Within DFT (PBE), an isolated sheet of WMo₂S₄TeSe (biaxially strained in plane by +3%) (remark: doubtful) is found to have a conduction band minimum below the vacuum level of 4.04 eV.
Within DFT-LDA, simple cubic Sb is found to have an average Fermi velocity of 16.21 10⁵ m/s, an arithmetic mean of the Voigt and Reuss shear moduli of 27.39 GPa, a Hill-averaged Young's modulus of 72.00 GPa, a stiffness matrix element C11 of 159.9 GPa, a stiffness matrix element C12 of 16.94 GPa and a stiffness matrix element C44 of 12.51 GPa. In the lab, Sb (R-3m) shows a shear modulus of 19.3 GPa and a Young's modulus of 77.47 GPa.
SnSi₅C₆ [P31m] was studied in PET-OMAD-S+D3(BJ) (machine-learned potential), where its stiffness matrix element C44 equals 132.0 GPa, its VRH Poisson's ratio equals 0.192, its Vickers hardness predicted by an empirical model equals 23.97 GPa, its isotropic aggregate V_P equals 9.972 km s⁻¹, its polycrystalline transverse sound velocity equals 6.155 km s⁻¹ and its Θ_D (elastic) equals 910.6 K.
InB₂N₃ [Cmc2₁] was studied in DFT (PBEsol), where its mean atomic volume equals 8.3 A^3/atom.
Within MACE-MPA-0 (machine-learned potential), CdZnSSe [Pmc2₁] (uniaxial [010] strain of +2.4%) is found to have a mean atomic volume of 25.1 A^3/atom.
Within HSE06@PBE, rhombohedral alite (Ca₃SiO₅) is found to have a calculated VBM–CBM gap of 4.85 eV.
Within DFT (PBEsol), alpha-cristobalite SiO2 [P41212] is found to have a density of 2.224 g/cc, a mean nearest-neighbor separation of 1.620 Å, an a-axis length of 5.049 Å and a d_min(Si–any atom) of 1.620 Å. Experimentally, SiO2 (P41212) has a density of 2.26 g/cm³ (cristobalite, X-ray density, phase in fly ash sintered at 1200 C, X-ray diffraction) and a = 4.969, c = 6.925 Å (α-cristobalite).
TiMo₃N₄ [P2/m] (-0.8% (100) biaxial strain) was studied in DFT (r2SCAN), where its DOS near E_F (about ±0.2 eV) equals 0.427 states/eV per atom, its E(ε) − E(0) equals 2.967 meV atom⁻¹ and its mean in-plane normal stress in the tension-positive convention equals -5.939 GPa.